DFT results

rev-vdW-DF2 run on H atom transfer from adsorbed CH3CCH to the Si-terminated (112) surface of tetragonal MoSi2, leaving CH3CC* finished: C-H bond length in the transition state (breaking bond) = 1.78 angstrom, modulus of the imaginary harmonic frequency of the transition structure on a rigid slab = 834 cm^-1, q_ads(TS), net Bader charge = -2.15 e, ZPVE correction to the forward barrier height = -0.16 eV
rev-vdW-DF2 run on HCN(ads) → CN(ads) + H(ads) on CoSi2(110) with mixed Co/Si termination finished: C-H bond length in the transition state (breaking bond) = 1.75 angstrom, modulus of the imaginary harmonic frequency of the transition structure on a rigid slab = 663 cm^-1, q_ads(TS), net Bader charge = -1.89 e, ZPVE correction to the forward barrier height = -0.15 eV
rev-vdW-DF2 run on *CH2CNHCH2 → *CH2CNHCH + *H over Rh(111) finished: C-H bond length in the transition state (breaking bond) = 1.41 angstrom, modulus of the imaginary harmonic frequency of the transition structure on a rigid slab = 809 cm^-1, q_ads(TS), net Bader charge = -0.17 e, ZPVE correction to the forward barrier height = -0.20 eV
rev-vdW-DF2 run on *CH2 → *CH + *H over Mo(111) finished: C-H bond length in the transition state (breaking bond) = 1.43 angstrom, modulus of the imaginary harmonic frequency of the transition structure on a rigid slab = 815 cm^-1, q_ads(TS), net Bader charge = -1.07 e, ZPVE correction to the forward barrier height = -0.13 eV